First-principles data

| Formula | Space group | System | Theory | Remark | Result |
|---|---|---|---|---|---|
| adsorbed MoO2Cl2 on bare W(110) | - | coverage 0.88 per nm², reacted: split into MoO2Cl (on W) and Cl (on W), 1 Mo-Cl bond opened | rev-vdW-DF2 | the same calculation in r2SCAN+rVV10 missed its lab check; other products may be lower | reactive chemisorption energy, gas-phase reference (negative = exothermic) -4.96 eV |
| Mo3Si | Pm-3n | one H atom captured by the Mo monovacancy, H adjacent to 3 Mo and 1 Si | r2SCAN | - | lowest of the three local vibrational mode energies of H (host atoms fixed) 124 meV; H LVM energy (middle of 3 modes, fixed host) 132 meV; highest of the three localised-mode energies of hydrogen (frozen host) 170 meV |
| molybdenum cluster (n = 4) on a bare TaC(100) substrate | - | putative global minimum, unreacted with the surface | r²SCAN+rVV10 | this method missed its lab check | binding energy per atom relative to isolated adatoms (positive = bound) 1.61 eV; detachment energy of one atom to an isolated adatom 2.97 eV; excess energy per atom relative to the bulk metal 1.37 eV; binding energy per atom relative to free atoms (positive = bound) 4.61 eV; fragmentation energy, N → 2 + 2 atoms, both fragments adsorbed 2.87 eV |
| the gas-phase reaction Ni(acac)2 + HF → NiF(acac) + Hacac | - | acac: acetylacetonato | r²SCAN-D4//PBE0-D3(BJ) | not checked against measurements; a ground state's spin is unsure; the program warned about an electronic state | heat of reaction at 298 K (ΔH, negative if exothermic) 95.8 kJ/mol |
| Au(111) with a terrace F density of 7.7 per nm² | - | etch step *AuF + *F → AuF2(g) (the Au is an adatom, and takes F from the terrace), cell area 1.16 nm² | rev-vdW-DF2//r²SCAN+rVV10 | not checked against measurements; the initial surface has a lower form | reaction energy excluding product desorption -1.04 eV; ΔE_rxn with the product adsorbed in its lowest-energy form found -1.13 eV |
| (101) surface of α-cristobalite SiO2 with a single-silanol density of 4.9 nm⁻² | - | surface O atom (bonded to Si, and to Si of the adsorbate; 0.1 Å above the adsorbate-free surface's top heavy atom) beside the adsorbed product of the step O-H* + SiMe3(OEt) → O-SiMe2(OEt)* + CH4, adsorbate coverage of 0.61 per nm² | HSE06 ΔSCF on r²SCAN+rVV10 geometries | its lab check passed, but had no case like this; the product may have lower forms | oxygen 1s ionisation energy referred to the adsorbate-free surface's vacuum level after calibration against a single measured line 537.90 eV; O 1s core-level shift with respect to the substrate line -0.05 eV |
| Si3N4 on the polar faces of Al0.25Ga0.75N | - | Si atom (bonded to 4 N at 1.71 to 1.78 Å; 5.9 Å from the defect's centre; 5.0 Å into the amorphous Si3N4 from the interface at the N face (000-1) of Al0.25Ga0.75N) at interstitial H (charge +1; 1.5 Å into the amorphous Si3N4 from the interface at the metal face (0001) of Al0.25Ga0.75N) in a stack | PBEsol ΔSCF on HSE06 geometries | atoms' shifts narrowly missed their lab check; one small model of the interface; the frozen core made Si's shifts 12% too large in test molecules | XPS binding-energy shift of Si 2p from the same atom's defect-free value 0.22 eV; initial-state term of ΔEB(Si 2p) relative to the same atom in the defect-free model 0.22 eV; core-hole screening contribution to the Si 2p shift with respect to the same atom in the absence of the defect 0.00 eV |
| monoclinic HfO2 | - | N_O-Ti_Hf associate, lowest formation energy configuration for each q | DD-r²SCAN | not checked against measurements | (2+/3+) charge transition level above the VBM 1.92 eV; pressure coefficient of the (+3/+2) charge transition level with respect to the valence band edge -11 meV/GPa; ∂(E_CBM − ε(+3/+2))/∂P 19 meV/GPa |
| reaction RuCp2* → Ru(cyclo[CCHCHCHCH])(Cp)* + H* on Ru(10-11) | - | - | rev-vdW-DF2 | this method missed its lab check | intrinsic activation energy of the surface step, from the adsorbed reactant 0.38 eV; transition-state level on the energy profile, with the gas-phase reactant as zero -0.96 eV |
| gaseous MoCp2F⁺ | - | singlet, cation of: bis(cyclopentadienyl)fluoromolybdenum | ωB97X-D3(BJ) | - | zero-point vibrational energy 4.766 eV |
| •Si≡(Ge,O,Si) dangling bond near the interface of the HfO2/SiO2/Si0.75Ge0.25(001) stack with the Si0.75Ge0.25 strained to Si | - | 0.6 Å into the Si0.75Ge0.25 from interface 1, the upper (001) face of Si0.75Ge0.25 against SiO2, total charge +1, reaction: Si-H + H on an anion → bare Si + H2 | HSE06 | one path at one site in one model; this method missed its lab check | energy of the transition state relative to the final state 0.25 eV |
| bare Cu(111) | - | HfCl4 adsorbed on a full inhibitor layer of 1-hexyne (bound by BuCCH → C6H9* + ½ H2; 6.1 per nm²), less one molecule per cell,, 1.48 nm² cell, gas at 10 Pa | transition-state theory on optB88-vdW//r²SCAN+rVV10 | not checked against measurements; the adsorbed precursor has a lower state, perhaps behind a barrier; with estimated vibrations | log10(equilibrium coverage) of the molecularly adsorbed species at 250 °C, as a fraction of sites and with reactions neglected -6.9 |
| CO adsorbed on Mo(110) precovered with 8.9 CO per nm² | - | 1.12 nm² cell | rev-vdW-DF2 | - | shortest C–Mo bond length between adsorbate and surface 2.00 Å; shortest O–Mo bond length between adsorbate and surface 2.25 Å; C–O bond distance in the adsorbate 1.24 Å |
| Ge:Al (Fd-3m, [Al] = 2.0×10²⁰ cm⁻³, 0.463% of Ge sites) | - | neutral dopants arranged periodically, fixed undoped r2SCAN cell, without spin-orbit interaction, Ec evaluated at L | LAK on r²SCAN geometries | not checked against measurements | VBM position above EF 0.148 eV; depth of the Fermi level below the CBM 0.895 eV |
| bilayer of WSSe (Se-W-S from the bottom) on MoSSe (S-Mo-Se from the bottom) midway between AbA BaB and AbA CbC stacking | - | stacking order: bottom → top, anions: uppercase, in-plane lattices: strained to match | LDA | not checked against measurements | stacking energy relative to AbA BaB 34.35 meV per unit cell; spacing of the atomic planes bounding the van der Waals gap 3.297 Å; potential step ΔV (upper minus lower vacuum) 53.8 mV |
| hexagonal La2O3 | - | V_O center, O site with 6 La ligands, mean bond length 2.73 Å, net spin moment 1 μB when the charge is +1 and 0 μB when it is 0 | HISS | such values missed their lab check | ΔE_rel at q = +1, initial geometry q = 0 0.68 eV; S (q = +1, from the q = 0 geometry) 19; effective phonon energy ħΩ in charge state +1, along the +1/0 configuration coordinate 27 meV; ΔE_rel at q = 0, initial geometry q = +1 0.68 eV; S (q = 0, from the q = +1 geometry) 19; effective phonon energy ħΩ in charge state 0, along the +1/0 configuration coordinate 27 meV |
| hydroxyl-terminated α-Al2O3(0001) (15.3 μ-OH/nm²) | - | band of the symmetric C-H stretch of CH3 bonded to Si (2 modes per cell) at the reacting site after the step O-H* + SiMe2(NMe2)2 → O-SiMe2(NMe2)* + HNMe2, simulation cell of 1.4 nm² | r²SCAN+rVV10 | not checked against measurements; the product may have lower forms | per-cell infrared absorption intensity for light polarized normal to the surface 5.2 km/mol |
| one Bi atom on a free-standing octahedral (1T) PtSe2 monolayer missing one Se atom from the upper face and a nearest Se atom from the lower face | - | - | rev-vdW-DF2 on r²SCAN+rVV10 geometries | not checked against measurements; leaving the opening costs more | through-sheet diffusion barrier from where the atom lands 1.74 eV |
| a-InGaZnO4 at a low density of 5.53 g/cm³ | - | O atom (bonded to 2 In, 1 Ga and 1 Zn; to 3 In without the defect; 3.66 Å from the defect) at interstitial H (charge -1; as a hydroxyl; nearest metals Ga at 2.3 Å, Zn at 2.6 Å, In at 2.8 Å, In at 2.8 Å and Zn at 2.9 Å) | r2SCAN | such values missed their lab check; a learned potential made the glass; it may ionize in a larger cell; metals trap two of the electrons, and in HSE06 such forms are almost never as stable as charge +1; includes a lasting rearrangement of the glass; the sign means little, as η is near 1 | nuclear quadrupole coupling constant C_Q of ¹⁷O 1.78 MHz; asymmetry ηQ of the quadrupole coupling tensor 0.90 |
| bimolecular gas-phase abstraction step CH3 + HfF4 → CH3F + HfF3 | - | - | CCSD(T)//ωB97X-D3(BJ) | the same calculation in ωB97M-V missed its lab check on transition metals' reaction enthalpies; strong spin-orbit coupling is left out | heat of reaction ΔH at 298 K 209.4 kJ/mol |
| single Ru atom inserted into an organosilicate glass network (SiCOH) with a 2:3 ratio of methyl groups to Si atoms | - | net charge 0, mean of per-cell minimum-energy sites | r2SCAN | this method missed its lab check; the glass is a bond-switching model | first-neighbour distance of the Ru atom 1.54 Å |
| gas-phase reaction GaH3(C2H4) → GaH3 + C2H4 | - | - | a collision-limit estimate on CCSD(T)//PBE0-D3(BJ) | not checked against measurements; a ligand is only loosely held; at the collision or kT/h limit | log10 of an upper bound on the high-pressure rate constant in s⁻¹ at 400 °C 13.1 |
| adsorbed OH on bare Ta(110) | - | coverage 0.81 per nm², reacted: split into O (on Ta) and H (on Ta), 1 O-H bond opened | RPBE | the same calculation in r2SCAN+rVV10 missed its lab check; other products may be lower | reactive chemisorption energy, gas-phase reference (negative = exothermic) -6.07 eV |
| (2×1)-reconstructed Si(100) carrying one H on every dimer atom | - | etch step (*Ge)2(*GeH)SiF + HF(g) + H2O(g) → (*Ge)2SiF2 + *GeH2 + H2O(g) (HF breaking the Si-Ge dimer bond, with H2O as the proton's relay; Ge in place of three of the site's Si neighbours), cell area 1.18 nm² | r²SCAN+rVV10 | - | Si-F distance of the newly formed bond in the product 1.59 Å; Ge-H distance of the newly formed bond in the product 1.52 Å |